barium vanadium oxide Ba$_{2}$V$_{3}$O$_{9}$ in P2$_{1}$, monoclinic, +1% (001) biaxial strain
functional: HSE12
calculated band gap: 3.72 eV